Simulation summary

Formula & Space group & Theory & Bulk modulus [GPa] & observed \\
\hline
Ni4GaAs & Pmn21, orthorhombic & DFT (r2SCAN) & 174 & - \\
LiOs2B & P63/mmc, hexagonal & DFT (r2SCAN) & 150 & - \\
NbIrSi & Pnma, orthorhombic & DFT-PBE & 245 & - \\
CaLa4MgAg4 & P4/m, tetragonal & DFT (r2SCAN) & 47 & - \\
BeCN2 & I-42d, tetragonal & DFT (r2SCAN) & 113 & - \\
15R-zinc monosulfide & - & DFT (r2SCAN) & 78 & ZnS (phase not stated): bulk modulus 76.3 GPa \\
Zn(ClO4)2 & R-3, rhombohedral & r²SCAN+rVV10 & 24 & - \\
FeRh2Zn & Fm-3m & DFT (r2SCAN) & 210 & - \\